r²SCAN+rVV10 run on shorted FeCAP made of (111)-oriented Pca21 ZrO2 and Ru(0001) electrodes, 6 cation planes thick, hcp Ru strained to fit the film, abrupt single-domain model, polarization counted from cubic fluorite, polarized from bottom to top, with one O vacancy just above cation plane 4 from the bottom (by its place in the cubic fluorite), on a site that is fourfold in the bulk, one per 46 Å², neutral cell, planes counted from the interface that the polarization points away from (remark: not checked against measurements) finished: DOS(EF) of cation plane 1 = 0.088 per eV per cation, DOS(EF) of cation plane 2 = 0.0054 per eV per cation, DOS(EF) of cation plane 3 = 0.018 per eV per cation, DOS(EF) of cation plane 4 = 0.26 per eV per cation, DOS(EF) of cation plane 5 = 0.10 per eV per cation, DOS(EF) of cation plane 6 = 0.12 per eV per cation
r²SCAN+rVV10 run on a shorted capacitor of tetragonal (P4mm) BaTiO3 (001) between Pt(001) electrodes, 17 cation planes thick, ending in BaO, fcc Pt strained to fit the film, abrupt single-domain model, with La in place of all the outermost cations at its top interface, polarized away from the top interface, reached by spontaneous reversal from the opposite polarity, planes counted from the interface that the polarization points away from (remark: not checked against measurements) finished: DOS(EF) of cation plane 1 = 0.043 per eV per cation, DOS(EF) of cation plane 2 = 0.013 per eV per cation, DOS(EF) of cation plane 3 = 0.00037 per eV per cation, DOS(EF) of cation plane 4 = 0.00070 per eV per cation, DOS(EF) of cation plane 5 = 2.7e-05 per eV per cation, DOS(EF) of cation plane 6 = 5.3e-05 per eV per cation